First-principles data

CoCu₂GaSc₄ (R3̄m), -1.2% biaxial strain in the (10-10) plane by SG4 -> density of states N(E) averaged over approximately EF ± 0.2 eV 0.638 states/eV per atom
A15 Cr₃Ir, +3% biaxial strain in the (001) plane by mBEEF -> density of states N(E) averaged over approximately EF ± 0.2 eV 1.455 states/eV per atom, strain energy Es 33.02 meV/atom, mean in-plane stress σ∥ (positive = tensile) 14.22 GPa
RuCu2Al3 (P-3m1) by DFT (PBEsol) -> density of states N(E) averaged over approximately EF ± 0.2 eV 0.308 states/eV per atom, arithmetic mean of the Voigt and Reuss shear moduli 65.90 GPa, Hill-averaged Young's modulus 173.8 GPa, C11 290.2 GPa, C12 114.7 GPa, C13 83.09 GPa
AgPt₆Zr (P4/mmm) by r2SCAN meta-GGA -> density of states N(E) averaged over approximately EF ± 0.2 eV 0.827 states/eV per atom
InMgRbTe₂ (Cmme) by vdW-DF3-opt2 -> density of states N(E) averaged over approximately EF ± 0.2 eV 0.219 states/eV per atom
Cu₄HgSn (C2/m) by BEEF-vdW -> density of states N(E) averaged over approximately EF ± 0.2 eV 0.261 states/eV per atom
Ba₂BrC₂ (C2/c) by r2SCAN meta-GGA -> density of states N(E) averaged over approximately EF ± 0.2 eV 0.406 states/eV per atom
NiAgIr6 (P4/mmm) by r2SCAN meta-GGA -> density of states N(E) averaged over approximately EF ± 0.2 eV 0.970 states/eV per atom, near-EF spin polarization -23.52 %, arithmetic mean of the Voigt and Reuss shear moduli 132.0 GPa, Hill-averaged Young's modulus 345.1 GPa, C11 429.2 GPa, C12 232.5 GPa
S₃SeVW (R3m), on the lattice of NbWS3Se by r2SCAN+D3(BJ) -> density of states N(E) averaged over approximately EF ± 0.2 eV 0.182 states/eV per atom, near-EF spin polarization -48.47 %, max. atomic spin moment ms 1.055 μ_B
YSi2 (P6/mmm), +2.25% shear strain between [1-100] and [11-20] by AM05 -> density of states N(E) averaged over approximately EF ± 0.2 eV 0.578 states/eV per atom, ⟨vF⟩ 6.899 10⁵ m/s
Nb₃Si₂ (P4/mbm), +0.8% biaxial strain in the (100) plane by MS1 -> density of states N(E) averaged over approximately EF ± 0.2 eV 0.635 states/eV per atom
Ru2MoNiAl4 (P4mm) by LAK -> density of states N(E) averaged over approximately EF ± 0.2 eV 0.529 states/eV per atom
BaCd₂Ge₂Li₂ (R3̄m), -1% uniaxial strain along [1-100] by DFT (PBEsol) -> density of states N(E) averaged over approximately EF ± 0.2 eV 0.272 states/eV per atom, strain energy Es 0.595 meV/atom, σ (uniaxial, tension positive) -0.834 GPa
Au₃Ca₂Ga (R3̄m), on the lattice of Ca2Pd3Ga by r2SCAN+rVV10 -> density of states N(E) averaged over approximately EF ± 0.2 eV 0.399 states/eV per atom
Ga₂GeO₆Zn (P4/mmm) by LAK -> density of states N(E) averaged over approximately EF ± 0.2 eV 0.251 states/eV per atom
ZrNiGe (P4/nmm) by BLYP -> density of states N(E) averaged over approximately EF ± 0.2 eV 0.508 states/eV per atom